Computed values

SOGGA predicts that AlIn<sub>2</sub>Sc<sub>2</sub>N<sub>5</sub> in R-3m (pressure: 3 GPa) has a calculated band gap of 1.30 eV.

r²SCAN predicts that L12 Ir<sub>3</sub>Ta (pressure: 4 GPa) has a calculated band gap of 0.00 eV.